{"formula": "dimerized (100) surface of Si0.5Ge0.5 with (2×1) periodicity and one hydrogen atom adsorbed on each dimer atom", "case": "N atom (bonded to H, and to Si of the surface) of intact adsorbed NH, surface coverage 0.82 nm⁻²", "xc": "HSE06 ΔSCF on r²SCAN+rVV10 geometries", "remark": "one random arrangement of the alloy; at best metastable, as a reacted form is lower; a bond of the surface opens", "N 1s binding energy (referenced to the vacuum level of the adsorbate-free surface, calibrated to one measured line) [eV]": 400.52}
{"formula": "AlN", "case": "complex of a S dopant on a N site and a Zr dopant on an Al site (SN–ZrAl), charge +1, spin 1/2, about Cs symmetry, nucleus: Zr with 4 N at 2.04 to 2.42 Å and 1 S at 2.44 Å, part of the defect and with the most spin", "xc": "DD-PBE0 on HSE06 geometries", "remark": "hardly checked against measurements for such a metal; the orbital term is left out, and may be large; the isotropic part lacks core polarization", "axial hyperfine parameter b of ⁹¹Zr (defined by A∥ = a + 2b) [MHz]": 17.3}